Calculated properties

AlO₇TaW in P2₁ was studied in r²SCAN+rVV10, where its mass density equals 7.70 g/cm³, its energy relative to competing phases equals 58 meV atom⁻¹ and its atomisation energy per atom equals 6.88 eV atom⁻¹. Within SCAN, B₁₄C in P1 is found to have an E_f of -0.01 eV atom⁻¹.